{"formula": "magnesium zinc oxide (MgZn2O3)", "sg": "Cmc21", "case": "neutral Zn vacancy defect", "xc": "r2SCAN+rVV10", "total magnetic moment change ΔM upon vacancy formation [μB]": 2}
{"formula": "manganochromite (manganese chromite)", "case": "neutral O vacancy defect", "xc": "r2SCAN+U", "total magnetic moment change ΔM upon vacancy formation [μB]": 0.00}
{"formula": "sodium palladium oxide (Na2PdO2)", "sg": "Immm", "case": "neutral O vacancy defect", "xc": "DFT-r2SCAN", "total magnetic moment change ΔM upon vacancy formation [μB]": 0.00}
{"formula": "rubidium strontium bismuth oxide (RbSr2BiO5)", "sg": "Pnma", "case": "neutral Bi vacancy defect", "xc": "DFT-r2SCAN", "total magnetic moment change ΔM upon vacancy formation [μB]": 1}